DFT results

A-La$_2$O$_3$, complex formed by F on the O site and Zr on the La site, charge +1, spin 1/2, on the O site with 6 La at a mean 2.73 Å, about C1 symmetry, nucleus: La with 7 O at 2.31 to 2.80 Å, 3.73 Å from the atom with the most spin by HSE06 (remark: hardly checked against measurements for such a metal; the isotropic part lacks core polarization) -> isotropic part of the ¹³⁹La hyperfine tensor 49.6 MHz, anisotropic ¹³⁹La hyperfine coupling constant b (A∥ = a + 2b) -0.98 MHz